First-principles data

Compound, Symmetry, Theory, Remark, Result
MgSi3, P21/m, r²SCAN, -, theoretical density 2.21 g/cm^3; ΔE vs. competing phases 59 meV atom⁻¹; cohesive energy of the solid 3.95 eV per atom; D(E_F) 0.04 per eV per atom
PaIr3B2, P6/mmm, r²SCAN, -, G 163 GPa; Young's modulus (Y) 411 GPa
Mg2BaTe3, Pmn21, r²SCAN, -, average volume per atom 37.3 Å³/atom
Au2PtO5, P21/m, r²SCAN, the magnetic order is undecided, highest magnetic moment on any atom 0.07 Bohr magnetons; saturation magnetization 0.00 T; unsigned degree of spin polarisation at E_F 78 %; energy by which FM order is favored over the best competing order 2 meV per magnetic atom